DFT results

According to optB88-vdW//r²SCAN+rVV10, methoxo(methyl)bis(methylcyclopentadienyl)hafnium adsorbed on amorphous Si2N2O surface terminated with 1.7 NH2, 3.4 OH and 3.4 NH groups per nm² (1.18 nm² supercell) (remark: not checked against measurements; one patch of a glass that a learned potential made; the slab has a lower form) has a molecular adsorption energy (negative if bound) of -1.38 eV. According to rev-vdW-DF2//r²SCAN+rVV10, tetrakis(dimethylamido)hafnium adsorbed on a full inhibitor layer of diethyl disulfide (bound by Et2S2 → 2 C2H5S*; 2.5 per nm²) on Ru (0001), bare (1.57 nm² supercell) (remark: not checked against measurements) has a molecular adsorption energy (negative if bound) of -0.59 eV. According to HSE06-D3(BJ)//r²SCAN+rVV10, H2 adsorbed on amorphous MoO3 with 4.1 OH per nm² (a model of molybdenum's native oxide), carrying the product of O-H* + Mo(NtBu)2(NMe2)2 → O-Mo(NtBu)2(NMe2)* + HNMe2 (1.46 nm² supercell) (remark: not checked against measurements; one patch of a glass that a learned potential made) has a molecular adsorption energy (negative if bound) of -0.12 eV. According to r²SCAN+rVV10, H2 adsorbed on hydroxylated monoclinic ZrO2(-111), with 4.5 bridging OH per nm², carrying the product of Ru(chd)(CO)3 → Ru(chd)(CO)2* + CO (1.33 nm² supercell) (remark: not checked against measurements) has a molecular adsorption energy (negative if bound) of -0.12 eV. At the rev-vdW-DF2//r²SCAN+rVV10 level, RuO4 adsorbed on a full inhibitor layer of butanoic acid (bound by nPrCOOH → C4H7O2* + ½ H2; 5.6 per nm²), less one molecule per cell, on clean TiN (100) facet (1.78 nm² supercell) (remark: not checked against measurements) shows a molecular adsorption energy (negative if bound) of -4.13 eV. At the r²SCAN+rVV10 level, trimethoxy(propyl)silane adsorbed on Co (0001), bare (1.47 nm² supercell) shows a molecular adsorption energy (negative if bound) of -1.50 eV. At the r²SCAN+rVV10 level, RuO4 adsorbed on Cu(100) with a c(2×2) Cl overlayer at half-monolayer coverage in fourfold hollows (1.01 nm² supercell) (remark: not checked against measurements) shows a molecular adsorption energy (negative if bound) of -0.36 eV. At the RPBE//r²SCAN+rVV10 level, tricarbonyl(trimethylenemethane)ruthenium adsorbed on clean CoSi2(111) terminated by a Si-Co-Si trilayer (1.10 nm² supercell) (remark: not checked against measurements; a lower, reacted state exists; includes a rearrangement of the surface; the adsorbed molecule has a nearly broken bond) shows a molecular adsorption energy (negative if bound) of -0.44 eV.